Simulation summary

(001)-oriented ferroelectric PbZr0.5Ti0.5O3 film (P4mm) sandwiched between short-circuited TiC(001) electrodes, 17 cation planes thick, ending in (Zr,Ti)O2, ordered alloy, rock-salt TiC strained to fit the film, abrupt single-domain model
functional: r2SCAN+rVV10
remark: not checked against measurements; the electrode is strained by up to 7.7%; carriers spilled into the film in r2SCAN+rVV10, so barriers and fields reflect a pinned band edge, not the interface
out-of-plane polarization in the film's middle as a share of the bulk's: 90 %

shorted metal/Al0.67Sc0.33N/metal structure ((0001)-oriented wurtzite film, Ru(0001) electrodes), 8 cation planes thick, ordered alloy with zigzag chains of the rarer cation, hcp Ru strained to fit the film, abrupt single-domain model, with 2/3 N added for each outermost cation at its top interface, polarized away from the top interface
functional: r2SCAN+rVV10
remark: not checked against measurements
out-of-plane polarization in the film's middle as a share of the bulk's: 96 %